{"compound": "Ho3Ni6Al2", "space_group": "Im-3m", "method": "r2SCAN", "compression modulus [GPa]": 113}
{"compound": "GdSbSe", "space_group": "P4/nmm", "system": "155Gd Mössbauer spectrum", "method": "r2SCAN+rVV10", "Gd Mössbauer isomer shift with respect to a source in SmPd3 [mm/s]": 0.64, "e²qQ for Gd [mm/s]": -0.72, "EFG Vzz (Gd) [×10²¹ V/m²]": -1.63, "η of the EFG at Gd": 0.04}
{"compound": "Mg3MnSe4", "space_group": "P-43m", "method": "HSE06", "calculated direct band gap [eV]": 3.33}
{"compound": "C10H9BrN4OS", "space_group": "P-1", "method": "r2SCAN+rVV10", "mean atoms-in-molecules (AIM) basin volume for C [Å³]": 9.3, "mean atoms-in-molecules (AIM) basin volume for H [Å³]": 5.4, "mean atoms-in-molecules (AIM) basin volume for O [Å³]": 17.6, "mean atoms-in-molecules (AIM) basin volume for N [Å³]": 12.7, "mean atoms-in-molecules (AIM) basin volume for S [Å³]": 32.1, "mean atoms-in-molecules (AIM) basin volume for Br [Å³]": 35.9}
{"compound": "Eu3Au", "space_group": "Pnma", "method": "r2SCAN", "total magnetic moment per atom [μB/atom]": 5.69}
{"compound": "TmTl3", "space_group": "Pm-3m", "method": "r2SCAN", "Bader partial charge averaged over Tm sites [e]": 1.49, "Bader partial charge averaged over Tl sites [e]": -0.50}
{"compound": "Zr5Si2P2", "space_group": "Cmce", "method": "r2SCAN", "Drude plasma energy ħΩ_p [eV]": 2.19, "root mean square (RMS) electron velocity on the Fermi surface [×10⁵ m/s]": 3.49, "ρ·λ [×10⁻¹⁶ Ω m²]": 37.8, "minimum plasma energy ħω_p [eV]": 1.81, "ωp,max [eV]": 2.49, "ρλ along the most favorable axis [×10⁻¹⁶ Ω m²]": 30.9}
{"compound": "Li4Zn(PO4)2", "space_group": "P2_1/c", "method": "r2SCAN", "hydrostatic pressure coefficient of the energy gap [meV/GPa]": 56.1, "calculated band-gap deformation potential dE_g/d ln V [eV]": -3.66, "calculated dE_g^dir/d ln V [eV]": -3.66, "bulk modulus [GPa]": 65.2}